baddeleyite-type HfO₂, sodium-on-hafnium substitution, N↑ − N↓ equivalent to 1 μB at q = -2 and 0 μB at q = -3; DD-r²SCAN (remark: one charge is never the lowest (negative U); the carrier changes its orbital on the way; such barriers missed their lab check, and real ones can be far lower); classical capture barrier from the configuration-coordinate curves (electron capture at charge -2): 1.27 eV; Marcus capture barrier (electron capture at charge -2): 1.76 eV